DFT results

Q: What does r2SCAN+rVV10 give for a free-standing (110) film of 8 cation layers cut from polar orthorhombic (Pca21) Hf0.5Zr0.5O2 (polar axis c, Hf and Zr in alternate planes, with 1 × (3 O replaced by 2 N) on each face per 37 Å² cell) (remark: not checked against measurements)?
A: The mean bond length of N bound to 4 cations (inside the film) is 2.16 Å and the mean Bader charge of N bound to 4 cations (inside the film) is -1.67 e.

Task: estimate the r2SCAN+rVV10 result for an unsupported 6-cation-layer HfO2 (100) slab cleaved from the monoclinic P21/c phase (2 N substituted for 3 O, 1× per 27 Å² surface cell on each side) (remark: not checked against measurements).
Answer: mean bond length of N bound to 4 cations (at the face with the higher vacuum level) 2.13 Å, mean Bader charge of N bound to 4 cations (at the face with the higher vacuum level) -1.70 e, mean bond length of O bound to 2 cations (at the face with the higher vacuum level) 2.02 Å, mean Bader charge of O bound to 2 cations (at the face with the higher vacuum level) -1.29 e, mean bond length of O bound to 4 cations (at the face with the higher vacuum level) 2.20 Å and mean Bader charge of O bound to 4 cations (at the face with the higher vacuum level) -1.37 e

Q: What does r2SCAN+rVV10 give for an isolated slab with 6 metal-atom layers built from bulk P42/nmc ZrO2 in the (001) orientation (nitrogen incorporated at both surfaces, 1 × (2 N replacing 3 O) per side in each 26 Å² surface cell, axes of the 3.6 × 3.6 × 5.2 Å cell) (remark: not checked against measurements; it may have no barrier to the lower form; only metastable)?
A: The mean bond length of N bound to 4 cations (at the surface) is 2.15 Å, the mean Bader charge of N bound to 4 cations (at the surface) is -1.66 e, the mean bond length of O bound to 2 cations (at the surface) is 2.02 Å, the mean Bader charge of O bound to 2 cations (at the surface) is -1.31 e, the mean bond length of O bound to 4 cations (at the surface) is 2.23 Å and the mean Bader charge of O bound to 4 cations (at the surface) is -1.36 e.